DFT results

rhombohedral ScInO3 (R-3) (biaxially strained by -1% in the (0001) plane) was studied in PBEsol, where its volume equals 12.9 Å³ per atom.